monoclinic InHg₂CuSe₄ (space group Cm, #8)
functional: r2SCAN+rVV10
phonon mean free path at 50% cumulative lattice thermal conductivity at 300 K (BTE, r2SCAN): 4.8 nm
four-phonon scattering rate of heat-carrying phonons normalized to their total rate at 300 K (Boltzmann equation, r2SCAN functional): 34.4 %

hexagonal BePbGeO₄ (space group P6₃, #173)
functional: r2SCAN
formation energy from the elements: -2.0 eV per atom

Th2Au3Al4Si2 (space group Cmmm), (110) surface
functional: r2SCAN
surface formation energy: 1.4 J/m^2

monoclinic In₂F₃ (space group P2₁/c, #14)
functional: r2SCAN+rVV10
V/N: 19 Å³ per atom